{"formula": "orthorhombic TaVSi", "sg": "#62", "case": "(001) facet, 7.8 Å film", "xc": "PBEsol", "surface energy [J/m²]": 3.09}
{"formula": "tetragonal HfTa2Ge2", "sg": "#127", "case": "(100) facet, 6.9 Å film", "xc": "r2SCAN", "surface energy [J/m²]": 2.38}
{"formula": "monoclinic RhPt2Pd8", "sg": "#12", "case": "(001) facet, 17.7 Å film", "xc": "BLYP", "remark": "doubtful: it includes the strain energy of another functional's geometry", "surface energy [J/m²]": 1.30}
{"formula": "orthorhombic In3B2PAs4", "sg": "#44", "case": "(010) facet, 7.6 Å film", "xc": "PET-OMat-S (machine-learned potential)", "surface energy [J/m²]": 0.39}